Simulation summary

[PBEsol] adsorbed Ti monomer on compressively strained Al(111) (3%, biaxial) (remark: not checked against measurements; functionals disagree on its spin): lowest-barrier direction's hop activation energy = 0.234 eV
[r2SCAN+rVV10] single Hf atom adsorbed on Ir(100) (remark: this method missed its lab check on barriers): lowest-barrier direction's hop activation energy = 1.302 eV, barrier for replacement of a surface-layer atom by the adatom (exchange process) = 1.679 eV
[PBEsol] single F atom adsorbed on Os(0001) (remark: the same calculation in r2SCAN+rVV10 missed its lab check on barriers): lowest-barrier direction's hop activation energy = 0.206 eV
[r2SCAN+rVV10] single P atom adsorbed on Nb(110) (remark: this method missed its lab check on barriers): lowest-barrier direction's hop activation energy = 0.601 eV
[RPBE] adsorbed Ni monomer on Ti(0001) stretched biaxially by 1.5% (remark: not checked against measurements; the adatom is metastable, as it's lower once it enters or rearranges the surface): lowest-barrier direction's hop activation energy = 0.149 eV
[PBEsol] a single Pt adatom on Cu(111) under 1.5% of biaxial tension (remark: not checked against measurements): lowest-barrier direction's hop activation energy = 0.059 eV
[PBEsol] single Ag atom adsorbed on Rh(100) (remark: the same calculation in r2SCAN+rVV10 missed its lab check on barriers): lowest-barrier direction's hop activation energy = 0.506 eV
[r2SCAN+rVV10] Ag monomer on bare TiC(100) (remark: this method missed its lab check on barriers): lowest-barrier direction's hop activation energy = 0.198 eV